When Ti3B3N (Cmcm) is calculated with PET-MAD-S 1.6 (machine-learned potential), the E$_{form}$ is -1.33 eV per atom. We ran hybrid DFT (HSE06) on the (001) surface of AlSiP3 (Pnma) (6.1 Å film) and found that its calculated minimum direct band gap is 2.106 eV. When the Ni-Au-Cu-Ag compound Ni$_4$Au$_2$CuAg$_2$ (C2/m, #12) is calculated with EAM (force field), the isotropic aggregate V$_S$ is 1.562 km/s and the θ$_D$ from the mean sound velocity is 218.1 K. When the (100) surface of Fe4Pd5 (I4/mmm) (8.0 Å film) is calculated with hybrid DFT (HSE06), the magnetization M is 1.65 Bohr magnetons per atom.